Computed values

## gaseous GeCl3(StBu)⁻, doublet, anion of: (tert-butanethiolato)trichlorogermane
ωB97X-D3(BJ) results
Hirshfeld charge on Ge: 0.22 e
minimum Hirshfeld charge on a single Cl atom: -0.34 e
Hirshfeld charge of the most positive chlorine atom: -0.26 e
Hirshfeld charge on the tert-butanethiolato ligand: -0.28 e
Hirshfeld spin population on the Ge atom: 0.41
minimum stockholder (Hirshfeld) spin population at an individual Cl atom: 0.07

## Mo (110), bare, reaction Mo(PhEt)2 → C16H19Mo* + H* (by C-H scission; Mo(PhEt)2 = bis(ethylbenzene)molybdenum) at a full inhibitor layer of trimethoxy(propyl)silane (bound by Si(nPr)(OMe)3 → SiC5H13O2* + CH2O* + ½ H2; 2.0 per nm²), less one molecule per cell,, A = 1.54 nm², P = 10 Pa
transition-state theory on rev-vdW-DF2//r2SCAN+rVV10 results
remark: not checked against measurements; from a constrained structure, not a true saddle; with estimated vibrations
common logarithm of the net per-site reaction rate in s⁻¹ at 150 °C, competition from other reactions ignored: 4.2
common logarithm of the net per-site reaction rate in s⁻¹ at 250 °C, competition from other reactions ignored: 4.1
common logarithm of the net per-site reaction rate in s⁻¹ at 350 °C, competition from other reactions ignored: 4.1

## amorphous InGaZnO₄ (a-InGaZnO₄), In atom (with a share of the trapped electrons; neighbours O at 2.08, 2.13 and 2.15 Å; nearest metal Ga at 2.66 Å; 4.68 Å from the defect) at interstitial H (charge -1; as a hydroxyl; nearest metals Zn at 2.4 Å, Zn at 2.4 Å, Zn at 2.5 Å, In at 2.7 Å and Ga at 2.8 Å)
LAK ΔSCF on r2SCAN geometries results
remark: not checked against measurements; a learned potential made the glass; metals trap two of the electrons, and in HSE06 such forms are almost never as stable as charge +1; includes a lasting rearrangement of the glass; without the cell's charged background, about 0.2 eV higher per unit of positive charge
In 3d XPS binding energy shift vs. the mean over In atoms in the defect-free film: -0.29 eV

## Zr-doped InGaZnO₄ (R3m, 11.1% of Zn sites substituted, 1.4×10²¹ cm⁻³), non-SOC calculation, crystal with distinct Ga and Zn layers, ordered array of charge-neutral dopants, undoped lattice constants from r2SCAN
HSE06 on r2SCAN geometries results
remark: not checked against measurements
Fermi velocity relative to that of the undoped band, corrected for supercell zone folding: 1.03
spectral weight of the unfolded band at the Fermi surface: 96 %
contribution of zirconium orbitals to the band on the Fermi surface (FS): 1.0 %
projected weight of the undoped band on the atom to be replaced, at the Fermi surface: 1.2 %

## amorphous SiO2 with 4.1 OH per nm², O atom (in C2F3O2; bonded to C; accepting an H bond from O) of the adsorbed product of the step OH* + CF3COOH → O2CCF3* + H2O, coverage 0.69 per nm²
r2SCAN ΔSCF on r2SCAN+rVV10 geometries results
remark: not checked against measurements; one small patch, and a learned potential made the glass; the surface is metastable, as it has a lower form; the product may have lower forms
O 1s core-level shift with respect to C-bound O in gaseous CF₃COOH: -0.52 eV
initial-state contribution to the O 1s core-level shift relative to O bonded to C in gas-phase CF₃COOH: 0.53 eV
final-state effect on the O 1s core-electron binding energy shift from O bonded to C in gaseous CF₃COOH: -1.05 eV

## zinc-blende-type Al₀.₇₅Sc₀.₂₅N alloyed with B at a cation fraction of 12.5%, fully relaxed, single Al₃₀Sc₁₂B₆N₄₈ SQS
r2SCAN+rVV10 results
N effective coordination number: 3.1
d_mean(N), bond length: 1.817 Å

## surface step Mo(OH)* + H* → Mo* + H₂O* over Si-terminated Mo₃Si(110)
r2SCAN+rVV10//rev-vdW-DF2 results
remark: this method puts whole depositions too far uphill
reaction energy at infinite separation of the adsorbed species: 0.84 eV

## decomposition of adsorbed Al(CH₃)₂F to adsorbed Al(CH₃)F and adsorbed CH₃ on Al/Ir-terminated IrAl(110)
RPBE//rev-vdW-DF2 results
ETS − EIS, with the adsorbed reactant as initial state: 0.27 eV
apparent activation barrier, referenced to the gas-phase reactant: -0.82 eV

## gas-phase reaction AlH3(NEtMe2) + HF → AlH2F(NEtMe2) + H2
CCSD(T)//PBE0-D3(BJ) results
reaction enthalpy at 298 K: -185.8 kJ mol⁻¹

## amorphous 4:2:3 indium-gallium-zinc oxide, O atom (bonded to 1 In and 2 Ga; 2.94 Å from the defect) at an O vacancy holding one H (charge -1; as H on metal; the missing O was bonded to 2 In and 2 Zn; nearest metals In at 2.1 Å, Zn at 2.2 Å, Zn at 2.3 Å, In at 2.4 Å and In at 2.8 Å)
r2SCAN results
remark: such values missed their lab check; a learned potential made the glass; it may ionize in a larger cell; metals trap two of the electrons, and in HSE06 such forms are almost never as stable as charge +1
electric quadrupole coupling constant C_Q of the O-17 nucleus: 6.14 MHz
asymmetry ηQ of the quadrupole coupling tensor: 0.55

## gaseous Ge(OH)(dmap), name: (1-dimethylamino-2-propoxo)(hydroxo)germanium
r2SCAN-D4//ωB97X-D3(BJ) results
remark: not checked against measurements
IP_vert: 7.96 eV
ionization energy (adiabatic): 7.39 eV

## gaseous Si(SH)2, name: bis(sulfanyl)silicon
ωB97X-D3(BJ) results
Hirshfeld charge on Si: 0.14 e
Hirshfeld charge per sulfanyl ligand: -0.07 e